r2SCAN+rVV10 predicts that Mo adatom at a close-packed Al(100) step (remark: this method missed its lab check on barriers; a lower site may have been missed; the adatom is metastable, as it's lower once it enters or rearranges the surface; it may sink or react before it hops; functionals disagree on its spin) has an energy barrier for an adatom at the upper step edge to hop down to the lower terrace of 1.505 eV and an activation energy for step descent via the exchange mechanism, starting at the upper edge of 0.053 eV.